First-principles data

At the r²SCAN level, a Ga atom (with a share of the trapped electrons; neighbours O at 1.86, 1.89 and 1.90 Å; nearest metal Ga at 2.51 Å; 1.6 Å from the defect) at an O vacancy (charge 0; the missing O was bonded to 1 In and 2 Ga; nearest metals Ga at 1.5 Å, Ga at 1.6 Å, In at 2.7 Å, Zn at 3.3 Å and In at 3.5 Å) in amorphous 1:3:2 indium-gallium-zinc oxide (remark: not checked against measurements; a learned potential made the glass; with the core hole its sign may differ) shows an initial-state Ga 1s binding-energy shift (relative to its element's mean in the defect-free film) of 0.30 eV and an initial-state Ga 1s binding-energy shift (relative to the same atom without the defect) of 0.00 eV.